[r2SCAN+rVV10] MeOH adsorbed on fluorinated α-Al2O3(1-102), with 8.2 terminal F and 8.2 bridging F per nm², coverage 0.82 × 10¹⁴ cm⁻², molecular state (remark: the surface is metastable, as it has a lower form; a bond of the surface opens): d_min(O_ads-Al_surf) = 1.83 angstrom, d_min(H···F) for O-H···F hydrogen bonds donated by the adsorbate = 1.56 angstrom, largest C-O bond length change upon adsorption = 0.042 angstrom, largest O-H bond length change upon adsorption = 0.034 angstrom, largest C-H bond length change upon adsorption = -0.009 angstrom
[rev-vdW-DF2] acac adsorbed on Al/Cu-terminated η2-CuAl(001) (axes b < c < a), acac: acetylacetonate: d_min(O–Al), adsorbate O to surface Al = 1.80 angstrom, maximum C-C bond length within the adsorbate = 1.50 angstrom, max. C-O bond length (adsorbate) = 1.29 angstrom